orthorhombic ZrGe3O8 (space group C222, no. 21), -3% biaxial strain parallel to (100), zero out-of-plane strain
functional: GLLB-SC
calculated Eg^dir: 5.319 eV

CdPTe3 (space group C2/m)
functional: PBEsol+D3(BJ)
remark: doubtful: the gap is so narrow that the bands may be inverted
hole eff. mass (directional harmonic avg.): 0.397 m0

rhombohedral Ag6AsPS6 (space group R3, no. 146), -1.2% strain applied along the [0001] axis
functional: DFT-r2SCAN
average volume per atom: 21.3 Å3/atom

monoclinic Co2WTeO8 (space group P2, no. 3)
functional: r²SCAN+rVV10
largest local magnetic moment (spin contribution): 2.694 Bohr magnetons

orthorhombic Zr2Mn3Si4 (space group Cmce, no. 64)
functional: DFT-PBE
length of lattice vector a: 5.262 Å
b lattice parameter: 14.16 Å
unit-cell edge length c: 6.872 Å

monoclinic ZrGeSi2O8 (space group C2, no. 5), biaxial ε∥ = -1.5%, (100) plane
functional: SevenNet-0 (machine-learned potential)
average volume per atom: 17.9 Å3/atom

tetragonal Ba4PbTi5O15 (space group P4/mmm, no. 123), biaxial ε∥ = +1.5%, (001) plane
functional: DFT-PBE
average volume per atom: 13.1 Å3/atom

tetragonal vanadium difluoride (space group P42/mnm, no. 136), biaxial ε∥ = -1%, (001) plane
functional: DFT-PBE
electron effective mass m*: 0.58 m0